Calculated properties

ZnNi₅Sc₄ (space group No. 123), neutral C interstitial defect, supercell size: 40 atoms, reference: pure elements / r2SCAN+rVV10 (remark: doubtful) / formation energy -0.4 eV